Calculated properties

formula	case	theory	remark	result
Nb impurity at the (11-21) symmetric tilt boundary with [1-100] tilt axis in hexagonal close-packed Ru	one solute atom per 0.84 nm²	r2SCAN	only its sign was checked against measurements; the host has moments that may be an artifact	Rice-Wang change in work of separation per solute atom, solute left in its as-cleaved position (negative if embrittling) -0.20 eV; solute-induced change in work of separation, without solute migration to a more stable surface site -0.04 J/m²
B at a Σ = 11 (113)[1-10] symmetric tilt GB in body-centred cubic W	one solute atom per 1.00 nm²	PBEsol	only its sign in r2SCAN was checked against measurements	solute-induced change in the work of separation per solute atom in the Rice-Wang model, lowest-energy site on either fracture surface (negative = embrittling) 0.75 eV
Sn at the Ir(111)/TaN(0001) coincidence interface with Ta-terminated WC-type TaN	one solute atom per 1.02 nm², matched at 16:13 surface cells, rotated by 13.9°, TaN strained by 2.7% and 2.7%	RPBE	the same calculation in r2SCAN missed its lab check; an idealized interface, with no sites tried inside the TaN; the conductor would break within itself first	Rice-Wang change in work of separation per solute atom, solute on the TaN fracture surface (negative if embrittling) -1.55 eV
Hf at a Σ = 11 (332)[1-10] symmetric tilt GB in body-centred cubic Mo	one solute atom per 0.93 nm²	RPBE	only its sign in r2SCAN was checked against measurements	Rice-Wang change in work of separation per solute atom, solute left in its as-cleaved position (negative if embrittling) 0.17 eV